DFT results

ZnCrF6 (space group R-3, #148) was studied in GAM, where its lowest zone-center optical phonon frequency (negative if imaginary) equals 99.29 cm⁻¹.

Within HSE, CdTlP3O6 (space group R3) is found to have a calculated band-gap energy of 4.42 eV.

Within GGA-PBEsol, 3C-SiC (space group F-43m, #216) (+3% biaxial strain parallel to (111)) is found to have an E_strain of 32.10 meV atom⁻¹ and an average of the two in-plane principal stresses (tension taken as positive) of 15.63 GPa.

Within GGA-PBEsol, HgSc2Se2Te2 (space group C2, #5) (+1.5% biaxial strain parallel to (001)) is found to have a calculated Eg^dir of 1.412 eV.

Within DD-RSH-CAM, InPOTeSe2 (space group P1, #1) is found to have a calculated Eg^dir of 2.832 eV.

Within r2SCAN+SOC, Cu2AlS3 (space group Cm, #8) is found to have a near-Fermi-level density of states (DOS, window half-width ≈ 0.4 eV) of 0.532 states/eV per atom.

Within r²SCAN, CuAsS (space group Pmn21) is found to have a near-Fermi-level density of states (DOS, window half-width ≈ 0.2 eV) of 0.332 states/eV per atom, a polarization-averaged intraband plasma energy of 4.050 eV and an orientation-averaged ρλ product of 18.46 10⁻¹⁶ Ω m².

chalcopyrite ZnSnSb2 was studied in GGA-PBEsol, where its volume equals 31.0 A^3/atom.

Within r²SCAN, Ba2OPo (space group P4/nmm, #129) is found to have a ρ of 6.207 g/cc, a mean NN distance of 2.812 angstrom, an a of 5.125 angstrom, a c of 10.18 angstrom and an avg. 1NN shell distance (Ba site) of 2.658 angstrom.

Cs2KCoH6 (space group Fm-3m) was studied in GGA-PBEsol (remark: without LO-TO splitting), where its ω_max(Γ) equals 1746 cm⁻¹.

ordered Hf0.25Zr0.75O2 (space group P1, #1) was studied in GGA-PBEsol, where its mean electronic dielectric constant ε∞ equals 5.426 and its mean long-wavelength refractive index equals 2.329.

Within BEEF-vdW, HfVSi2O7 (space group C2, #5) is found to have a calculated band-gap energy of 1.57 eV.

AlBN2 (space group P3m1) (-1% biaxial strain in the (0001) plane) was studied in GGA-PBEsol, where its volume equals 8.1 A^3/atom.

SrGeF (space group R-3m) was studied in GGA-PBEsol, where its compression modulus equals 59 GPa.

ordered InP0.6As0.4 (space group C2, #5) was studied in r²SCAN, where its volume equals 26.8 A^3/atom.

NiAuIn (space group Imma) was studied in GGA-PBEsol, where its formation energy per atom equals -0.14 eV/atom.